First-principles data

Within HISS, an O vacancy holding one H in amorphous InGaZnO4 (cooled at 3 K/ps) (remark: a learned potential made the glass; not checked against measurements; in r2SCAN it would probably ionise first at some sites) is found to have a standard deviation over sites of the lowest single-hop barrier (charge +1, H moves among the metals) of 0.74 eV and a standard deviation over sites of the lowest single-hop barrier (charge +1, from H on metal to a hydroxyl) of 0.30 eV.
the V_O-2H complex in a-In₂O₃ was studied in HSE (remark: a learned potential made the glass; not checked against measurements; in r2SCAN it would probably ionise first at some sites), where its standard deviation over sites of the lowest single-hop barrier (charge 0, from two H on metals to one H on metal and a hydroxyl) equals 0.20 eV and its standard deviation over sites of the lowest single-hop barrier (charge 0, H moves among the metals) equals 0.46 eV.
H_i defect in amorphous In-Ga-Zn oxide, cation ratio In:Ga:Zn = 5:1:6 was studied in HSE06 (relaxed in HSE06) (remark: a learned potential made the glass; not checked against measurements), where its standard deviation over sites of the lowest single-hop barrier (charge +1, the proton moves to another O) equals 0.27 eV.
Within HSE06 (relaxed in HSE06), interstitial H in amorphous In-Ga-Zn oxide (In:Ga:Zn = 2:3:1) (remark: a learned potential made the glass; not checked against measurements; only 13 of 32 sites gave a value; in r2SCAN it would probably ionise first at some sites; a larger cell would probably lower r2SCAN's barrier at some sites) is found to have a standard deviation over sites of the lowest single-hop barrier (charge -1, from H on metal to a hydroxyl) of 0.35 eV.
Within HSE06 (relaxed in HSE06), interstitial H in non-crystalline In-Zn oxide of metal ratio In:Zn = 5:1 (remark: a learned potential made the glass; not checked against measurements; in r2SCAN it would probably ionise first at some sites; a larger cell would probably lower r2SCAN's barrier at some sites) is found to have a standard deviation over sites of the lowest single-hop barrier (charge -1, H moves among the metals) of 0.38 eV.
Within HISS, an O vacancy with one H inside, in amorphous GaZnO (cation ratio Ga:Zn = 1:2) (remark: a learned potential made the glass; not checked against measurements) is found to have a standard deviation over sites of the lowest single-hop barrier (charge +1, from H on metal to a hydroxyl) of 0.27 eV and a standard deviation over sites of the lowest single-hop barrier (charge +1, H moves among the metals) of 0.80 eV.
Within HSE06 (relaxed in HSE06), an O vacancy holding two H in amorphous In-Ga-Zn oxide (In:Ga:Zn = 10:1:1) (remark: a learned potential made the glass; not checked against measurements; a larger cell would probably lower r2SCAN's barrier at most sites) is found to have a standard deviation over sites of the lowest single-hop barrier (charge 0, from two H on metals to H2) of 0.32 eV.
Within r²SCAN, a V_O+2H complex in a-GaZnO (Ga:Zn = 1:1) (remark: a learned potential made the glass; not checked against measurements) is found to have a standard deviation over sites of the lowest single-hop barrier (charge 0, H moves among the metals) of 0.56 eV, a standard deviation over sites of the lowest single-hop barrier (charge 0, from two H on metals to H2) of 0.29 eV and a standard deviation over sites of the lowest single-hop barrier (charge 0, from two H on metals to one H on metal and a hydroxyl) of 0.19 eV.
Within r²SCAN, an O vacancy holding two H in amorphous In-Zn oxide (In:Zn = 2:1) (remark: a learned potential made the glass; not checked against measurements; in r2SCAN it would probably ionise first at some sites) is found to have a standard deviation over sites of the lowest single-hop barrier (charge 0, H moves among the metals) of 0.49 eV.
an O vacancy holding two H in amorphous In-Zn oxide (In:Zn = 1:5) was studied in HSE (remark: a learned potential made the glass; not checked against measurements; in r2SCAN it would probably ionise first at some sites), where its standard deviation over sites of the lowest single-hop barrier (charge 0, H moves among the metals) equals 0.22 eV.
Within DD-PBE0, H interstitial in amorphous Ga₂O₃ (remark: a learned potential made the glass; not checked against measurements) is found to have a standard deviation over sites of the lowest single-hop barrier (charge +1, the proton moves to another O) of 0.20 eV and a standard deviation over sites of the lowest single-hop barrier (charge -1, from H on metal to a hydroxyl) of 0.43 eV.
interstitial H in amorphous In-Ga oxide (In:Ga = 1:5) was studied in HSE (remark: a learned potential made the glass; not checked against measurements), where its standard deviation over sites of the lowest single-hop barrier (charge +1, the proton moves to another O) equals 0.36 eV.